DFT results

HSE06 hybrid DFT gives monoclinic Ag4SnSb (space group C2/m, monoclinic) (remark: doubtful: the cells may differ in a second way, such as a distortion that only some of them made, so their differences needn't come from the stated change) a D(E) averaged from about 0.2 eV below to about 0.2 eV above E_F of 0.245 states/eV per atom. HSE06 hybrid DFT predicts that VMnGa (space group I4mm) (-0.75% uniaxial strain along [001]) has a lowest zone-center optical phonon frequency (negative if imaginary) of 198.0 cm-1. r2SCAN+rVV10 gives monoclinic CsTlIn2Cl4 (space group P2/m, monoclinic) a computed minimum vertical band gap of 2.489 eV. DFT (PBEsol) predicts that tetragonal RuAu (space group P4/nmm, tetragonal) (remark: without LO-TO splitting) has a top zone-centre optical mode of 263 cm-1. CAM-B3LYP gives orthorhombic Rb2AuI (space group Cmcm, orthorhombic) a lowest zone-center optical phonon frequency (negative if imaginary) of 15.59 cm-1. sX-LDA gives TlSbF6 (space group C2/m) a computed minimum vertical band gap of 5.027 eV. HSEsol predicts that rhombohedral KInCl3 (space group R3, rhombohedral) ((0001) biaxial strain, ε = -0.5%) has a computed band gap of 2.94 eV. BEEF-vdW gives cubic Ca3SiO5 (space group P-43m, cubic) a CBM effective mass of 0.45 m_e. HSE06+D3(BJ) predicts that monoclinic Al4S4TeSe (space group Cm, monoclinic) ((100) biaxial strain, ε = -4.5%) has a computed minimum vertical band gap of 1.590 eV, a strain energy of 48.65 meV atom⁻¹ and a mean in-plane stress (negative in compression) of -8.742 GPa. DFT (PBEsol) predicts that tetragonal Zr2AgAl2 (space group P4/mbm, tetragonal) has a volume per atom of 18.7 Å^3/atom. HSE06 hybrid DFT predicts that monoclinic Ga3AlN3Sb (space group Cm, monoclinic) ((001) biaxial strain, ε = +1.2%) (remark: doubtful) has a computed band gap of 0.33 eV. PET-OMat-S (machine-learned potential) gives hexagonal VFeBi (space group P63/mmc, hexagonal) a formation enthalpy of 0.50 eV per atom. vdW-DF3-opt2 predicts that rhombohedral GaAlSb2 (space group R3m, rhombohedral) has a computed minimum vertical band gap of 0.158 eV. DFT-LDA gives trigonal ZnHg2Cu3 (space group P-3m1, trigonal) a computed band gap of 0.00 eV. DFT (PBEsol) gives tetragonal Ir5Al4Ge (space group P4/mmm, tetragonal) (under uniaxial strain of +1% in the [110] direction) (remark: doubtful: the k-mesh, or the interpolation on it, may be too coarse) a strain energy of 0.698 meV atom⁻¹. r2SCAN meta-GGA gives tetragonal Pt3Cu (space group P4/mmm, tetragonal) (with the lattice vectors of Au3Cu) an electrical resistivity at 300 K of 29.6 μΩ-cm.